{"compound": "SnSb3", "space_group": "R-3m", "system": "+2% uniaxial strain along [11-20]", "method": "DFT-r2SCAN", "V/N [Å³ per atom]": 31}
{"compound": "AlAsSiS", "space_group": "P3m1", "method": "HSE06+D3", "unit-cell parameter a [angstrom]": 3.628, "c [angstrom]": 8.027, "mass per unit volume [g/cm^3]": 2.940, "average nearest-neighbor distance [angstrom]": 2.338, "minimum first-shell distance around Al [angstrom]": 2.313, "distance from aluminum to the furthest atom in its first coordination sphere [angstrom]": 2.427}
{"compound": "InAl₃AsSb₃", "space_group": "Pmm2, no. 25", "method": "MACE-MPA-0 (machine-learned potential)", "heat of formation [eV atom⁻¹]": -0.2}
{"compound": "VMnAl₂ intermetallic", "space_group": "P4/mmm, no. 123", "method": "DFT-PBEsol", "transverse elastic wave velocity in the polycrystal [km/s]": 3.705, "elastic Debye temperature θ_D [K]": 518.8}
{"compound": "Ni₃Ag₂Ga intermetallic", "space_group": "Cmmm, no. 65", "method": "PET-OMat-S (machine-learned potential)", "remark": "without LO-TO splitting", "ω_max(Γ) [cm^-1]": 264}
{"compound": "MnFe₂Ni₈ intermetallic", "space_group": "C2/m, no. 12", "system": "under uniaxial strain of +2.4% in the [100] direction", "method": "DFT-r2SCAN", "electronic DOS in a window of about ±0.4 eV centered on the Fermi energy [states/eV per atom]": 0.753, "spin polarization near the Fermi level [%]": -60.64, "maximum atom-resolved spin moment [Bohr magnetons]": 3.567}
{"compound": "cerium nickel boride (CeNi₃B₂)", "space_group": "P6/mmm, no. 191", "method": "PET-OMat-S (machine-learned potential)", "V/N [Å³ per atom]": 11}
{"compound": "zirconium sulfide (ZrS₂)", "space_group": "P6₃mc, no. 186", "system": "+1% biaxial strain parallel to (0001)", "method": "MACE-MPA-0+D3(BJ) (machine-learned potential)", "V/N [Å³ per atom]": 23}
{"compound": "Ni₃Au₂Zn₃ intermetallic", "space_group": "P-4m2, no. 115", "system": "under uniaxial strain of +0.75% in the [001] direction", "method": "DFT-r2SCAN", "V/N [Å³ per atom]": 13}
{"compound": "Ni₉AuSn₂ intermetallic", "space_group": "P4/mmm, no. 123", "method": "DFT-PBEsol", "elastic tensor component C13 [GPa]": 161.7, "elastic tensor component C33 [GPa]": 261.4, "elastic tensor component C44 [GPa]": 99.43, "maximum atom-resolved spin moment [Bohr magnetons]": 0.455, "Poisson's ratio (Hill)": 0.329, "longitudinal sound velocity v_l (polycrystalline) [km/s]": 5.225}
{"compound": "monteponite (CdO)", "method": "optB88-vdW", "incompressibility [GPa]": 149, "measured": "bulk modulus 148 GPa (monteponite, 298 K, isothermal, K' fixed at 4)"}
{"compound": "Ta2NbC3", "space_group": "Cmmm", "method": "AM05", "electronic DOS in a window of about ±0.4 eV centered on the Fermi energy [states/eV per atom]": 0.314}
{"compound": "molybdenum zirconium nitride (Mo₄ZrN₄)", "space_group": "I4/m, no. 87", "method": "DFT-PBEsol", "V/N [Å³ per atom]": 11}
{"compound": "scandium lead tantalum oxide (ScPb₂TaO₆)", "space_group": "P4/mmm, no. 123", "system": "at p = 8 GPa", "method": "DFT-PBEsol", "computed smallest direct gap [eV]": 1.852}
{"compound": "Cs4MgCdSi2", "space_group": "C2/m", "method": "PET-MAD-S 1.6+D3(BJ) (machine-learned potential)", "G_Hill [GPa]": 7.87, "E_VRH [GPa]": 20.00, "Poisson's ratio (Hill)": 0.271, "longitudinal sound velocity v_l (polycrystalline) [km/s]": 2.592, "transverse elastic wave velocity in the polycrystal [km/s]": 1.453, "elastic Debye temperature θ_D [K]": 140.4}
{"compound": "Mg₂Sc₂Pd₃Pt₉ intermetallic", "space_group": "Cm, no. 8", "system": "33% unlike-species pairs, Cm ordering", "method": "DFT-HSE06", "electronic DOS in a window of about ±0.4 eV centered on the Fermi energy [states/eV per atom]": 0.610}